r2SCAN run on TaN (P-6m2), cleavage through a sheet of Cu on Ta sites in the (10-10) plane, WC-type structure, 2.95 Cu per nm² or 1 per 4 primitive cells of the plane, neutral cell, cut between atomic planes 1.70 Å apart, with N outermost on one side and Ta on the other, with Cu on the relaxed surface after cleaving (remark: r2SCAN probably overstates the clean faces' magnetism; the clean faces are a reconstruction, which may need heat to form) finished: vacuum work function (of the face with Cu, on the side cut with Ta outermost) = 4.6 eV